crystal	case	functional	remark	result
amorphous SiO2 surface with an OH density of 4.1 nm⁻²	reaction [C11H19O2]* + Ru(tmm)(CO)3 → [C11H19O2]Ru(tmm)(CO)2* + CO (Ru(tmm)(CO)3 = tricarbonyl(trimethylenemethane)ruthenium) at a full inhibitor layer of 2,2,6,6-tetramethyl-3,5-heptanedione (enol) (bound by Hthd + OH* → C11H19O2* + H2O; 1.4 per nm²), less one molecule per cell,, 1.45 nm² periodic slab, gas held at 10 Pa	transition-state theory on optB88-vdW//r2SCAN+rVV10	not checked against measurements; from a constrained structure, not a true saddle; one patch of a glass that a learned potential made; the final products' energy is unknown; the slab has a lower form; with estimated vibrations	log10 of the net turnover frequency in s⁻¹ at 150 °C, neglecting competing reactions -39.9; log10 of the net turnover frequency in s⁻¹ at 250 °C, neglecting competing reactions -32.5; log10 of the net turnover frequency in s⁻¹ at 350 °C, neglecting competing reactions -27.5
β-Si3N4(0001) with 6.0 OH and 6.0 NH per nm²	reaction O-H* + Ru(tmm)(CO)3 → O-Ru(CO)3(tmm·H)* (Ru(tmm)(CO)3 = tricarbonyl(trimethylenemethane)ruthenium) at a full inhibitor layer of bis(dimethylamino)dimethylsilane (bound by SiMe2(NMe2)2 + H* → SiC4H12N* + C2H7N; 2.0 per nm²), 1.50 nm² cell, gas at 10 Pa	transition-state theory on optB88-vdW//r2SCAN+rVV10	not checked against measurements; a structure isn't fully relaxed; from a constrained structure, not a true saddle; the final products' energy is unknown; the slab has a lower form; with estimated vibrations	log10 of the net turnover frequency in s⁻¹ at 150 °C, neglecting competing reactions -42.6; log10 of the net turnover frequency in s⁻¹ at 250 °C, neglecting competing reactions -34.6; log10 of the net turnover frequency in s⁻¹ at 350 °C, neglecting competing reactions -29.2
amorphous Al2O3 surface with an OH density of 7.2 nm⁻²	reaction SiMe3(NEt2) → SiMe3* + NEt2* (SiMe3(NEt2) = (diethylamino)trimethylsilane), 1.11 nm² periodic slab, gas held at 10 Pa	transition-state theory on r2SCAN+rVV10	this method missed its lab check on sticking probabilities; one patch of a glass that a learned potential made; the product can fall back, so it assumes a further step that takes 1 s; the slab has a lower form; with estimated vibrations	log10 of the net turnover frequency in s⁻¹ at 150 °C, neglecting competing reactions -9.8; log10 of the net turnover frequency in s⁻¹ at 250 °C, neglecting competing reactions -8.9; log10 of the net turnover frequency in s⁻¹ at 350 °C, neglecting competing reactions -9.8; log10 of the net turnover frequency in s⁻¹ at 450 °C, neglecting competing reactions -10.8
amorphous HfO2 surface with an OH density of 6.7 nm⁻²	reaction Hf(NMe2)4 → HfC8H24N4(H)* (in which the surface's O-H bond parts, with what it took from the surface in brackets; Hf(NMe2)4 = tetrakis(dimethylamido)hafnium) at a full inhibitor layer of chlorotrimethylsilane (bound by SiMe3Cl + H* → SiC3H9* + HCl; 2.5 per nm²), 1.19 nm² periodic slab, gas held at 10 Pa	transition-state theory on r2SCAN+rVV10	not checked against measurements; a product has no bond to the surface, and might desorb; one patch of a glass that a learned potential made; the product can fall back, so it assumes a further step that takes 1 s; with estimated vibrations	log10 of the net turnover frequency in s⁻¹ at 150 °C, neglecting competing reactions -14.0; log10 of the net turnover frequency in s⁻¹ at 250 °C, neglecting competing reactions -15.3; log10 of the net turnover frequency in s⁻¹ at 350 °C, neglecting competing reactions -16.2
clean W(110)	reaction Hf(NEtMe)4 → C12H31HfN4* + H* (by C-H scission; Hf(NEtMe)4 = tetrakis(ethylmethylamido)hafnium) at a full inhibitor layer of ethanol (bound by EtOH → C2H5O* + ½ H2; 6.7 per nm²), less one molecule per cell,, 1.48 nm² periodic slab, gas held at 10 Pa	transition-state theory on rev-vdW-DF2//r2SCAN+rVV10	not checked against measurements; assumes that the H is carried off; the reference layer relaxed to a lower form; with estimated vibrations	log10 of the net turnover frequency in s⁻¹ at 150 °C, neglecting competing reactions -20.4; log10 of the net turnover frequency in s⁻¹ at 250 °C, neglecting competing reactions -17.9; log10 of the net turnover frequency in s⁻¹ at 350 °C, neglecting competing reactions -16.2
clean Ru(0001)	reaction Ta(NMe2)5 → Ta(NMe2)4* + NMe2* (Ta(NMe2)5 = pentakis(dimethylamido)tantalum), 1.01 nm² periodic slab, gas held at 10 Pa	transition-state theory on r2SCAN+rVV10	this method missed its lab check on sticking probabilities; crowded by its periodic images	log10 of the net turnover frequency in s⁻¹ at 150 °C, neglecting competing reactions 4.1; log10 of the net turnover frequency in s⁻¹ at 250 °C, neglecting competing reactions 4.1; log10 of the net turnover frequency in s⁻¹ at 350 °C, neglecting competing reactions 4.0; log10 of the net turnover frequency in s⁻¹ at 450 °C, neglecting competing reactions 3.9
bare TiN(100)	reaction MoCl5 → MoCl4* + Cl* at a full inhibitor layer of butyltrihydroxysilane (bound by Si(nBu)(OH)3 → SiC4H11O3* + ½ H2; 5.6 per nm²), less one molecule per cell,, 1.78 nm² cell, gas at 10 Pa	transition-state theory on optB88-vdW//r2SCAN+rVV10	not checked against measurements; a product has no bond to the surface, and might desorb; an unconfirmed saddle; the adsorbed precursor is ionized, so this holds only at about one per cell; the product can fall back, so it assumes a further step that takes 1 s; with estimated vibrations	log10 of the net turnover frequency in s⁻¹ at 250 °C, neglecting competing reactions 3.7; log10 of the net turnover frequency in s⁻¹ at 400 °C, neglecting competing reactions 0.2; log10 of the net turnover frequency in s⁻¹ at 550 °C, neglecting competing reactions -2.5